DD-PBE0 on HSE06 geometries run on periclase (magnesia), pair made of a N atom occupying an O lattice site and a N atom occupying an O lattice site (N_O–N_O), charge -1, spin 1/2, about D2h symmetry finished: spin population summed over all Mg atoms = 0.04 electrons, spin population summed over all N atoms = 0.91 electrons, spin population summed over all O atoms = 0.05 electrons